Compound & Space group & Method & ΔE_mix vs. R-3m RbTlI2 and R-3m KTlI2 [meV per atom] \\
\hline
KRb2Tl3I6 & C2/m & TPSS & 0.779 \\